At the r2SCAN+rVV10 level, La$_{3}$RhBi (space group Cmcm) shows a net magnetic moment μ of 0.12 μB per atom. According to r²SCAN, Ti$_{6}$NbCo$_{5}$ (space group Immm) has a net magnetic moment μ of 0.22 μB per atom. At the r2SCAN+U level, WP$_{2}$O$_{7}$ (space group P2$_{1}$) shows a net magnetic moment μ of 0.20 μB per atom. At the r²SCAN level, Sc$_{2}$V$_{4}$Fe$_{3}$C$_{3}$ (space group C2/c) shows a net magnetic moment μ of 0.00 μB per atom. At the r²SCAN level, Na$_{3}$MnSc$_{2}$Se$_{6}$ (space group C2/m) shows a net magnetic moment μ of 0.33 μB per atom. According to r2SCAN+U, Sr$_{2}$NpVO$_{6}$ (space group P2$_{1}$/c) has a net magnetic moment μ of 0.40 μB per atom. At the r2SCAN+U+rVV10 level, MnPaCl$_{6}$ (space group P$\bar{3}$1m) shows a net magnetic moment μ of 0.50 μB per atom. At the r²SCAN level, La8CoRh2Cu (space group P2/m) shows a net magnetic moment μ of 0.04 μB per atom. At the r2SCAN+U level, BaVWO6 (space group C2) shows a net magnetic moment μ of 0.11 μB per atom. According to r²SCAN, Hf$_{3}$Mn$_{2}$Ru (space group Cmmm) has a net magnetic moment μ of 0.35 μB per atom. At the r2SCAN+U level, SrNpHfO$_{6}$ (space group P$\bar{3}$1c) shows a net magnetic moment μ of 0.11 μB per atom. According to r2SCAN+rVV10, La$_{2}$I$_{5}$ (space group P2$_{1}$/m) has a net magnetic moment μ of 0.00 μB per atom. At the r²SCAN level, Ca$_{2}$MnIr$_{2}$ (space group C2/c) shows a net magnetic moment μ of 0.06 μB per atom. According to r²SCAN, Fe2CoPt (space group I4/mmm) has a net magnetic moment μ of 2.10 μB per atom. At the r²SCAN level, VFe$_{14}$Co (space group Cmmm) shows a net magnetic moment μ of 2.21 μB per atom. According to r2SCAN+U, Sr$_{2}$NiV$_{11}$O$_{22}$ (space group Pm) has a net magnetic moment μ of 0.19 μB per atom.